Calculated properties

r²SCAN+rVV10 shifted to the HSE06 gap run on LiSrSeI (R-3m) finished: onset of direct absorption at 1 per μm = 4.42 eV, calculated onset above band gap = 0.40 eV, onset of direct absorption at 10 per μm = 4.67 eV, direct absorption at 589 nm = 0.00 per μm, efficiency of an ideal solar cell 0.5 μm thick by direct absorption = 0.0 %
r²SCAN shifted to the HSE06 gap run on RbNa2AlF6 (P21/c) finished: onset of direct absorption at 1 per μm = 9.08 eV, calculated onset above band gap = 0.39 eV, onset of direct absorption at 10 per μm = 9.64 eV, direct absorption at 589 nm = 0.00 per μm, efficiency of an ideal solar cell 0.5 μm thick by direct absorption = 0.0 %
r²SCAN shifted to the HSE06 gap run on Er2SiO4S (Cmce) (remark: 4f levels left out) finished: onset of direct absorption at 1 per μm = 4.25 eV, calculated onset above band gap = 0.41 eV, onset of direct absorption at 10 per μm = 4.84 eV, direct absorption at 589 nm = 0.00 per μm, efficiency of an ideal solar cell 0.5 μm thick by direct absorption = 0.0 %
r²SCAN shifted to the HSE06 gap run on alpha-Si3N4 (P31c) finished: onset of direct absorption at 1 per μm = 6.57 eV, calculated onset above band gap = 0.43 eV, onset of direct absorption at 10 per μm = 7.30 eV, direct absorption at 589 nm = 0.00 per μm, efficiency of an ideal solar cell 0.5 μm thick by direct absorption = 0.0 %
r²SCAN shifted to the HSE06 gap run on K2SbClF6 (P1) finished: onset of direct absorption at 1 per μm = 4.00 eV, calculated onset above band gap = 0.22 eV, onset of direct absorption at 10 per μm = 7.81 eV, direct absorption at 589 nm = 0.00 per μm, efficiency of an ideal solar cell 0.5 μm thick by direct absorption = 0.0 %
r²SCAN+rVV10 shifted to the HSE06 gap run on F (Cmce) finished: onset of direct absorption at 1 per μm = 6.29 eV, calculated onset above band gap = 0.10 eV, onset of direct absorption at 10 per μm = 6.66 eV, direct absorption at 589 nm = 0.00 per μm, efficiency of an ideal solar cell 0.5 μm thick by direct absorption = 0.0 %
r²SCAN+rVV10 shifted to the HSE06 gap run on Cs3CaMg2Cl9 (P-3m1) finished: onset of direct absorption at 1 per μm = 6.66 eV, calculated onset above band gap = 0.28 eV, onset of direct absorption at 10 per μm = 7.24 eV, direct absorption at 589 nm = 0.00 per μm, efficiency of an ideal solar cell 0.5 μm thick by direct absorption = 0.0 %
r²SCAN shifted to the HSE06 gap run on BaMg2Si2O7 (C2/c) finished: onset of direct absorption at 1 per μm = 6.97 eV, calculated onset above band gap = 0.49 eV, onset of direct absorption at 10 per μm = 7.89 eV, direct absorption at 589 nm = 0.00 per μm, efficiency of an ideal solar cell 0.5 μm thick by direct absorption = 0.0 %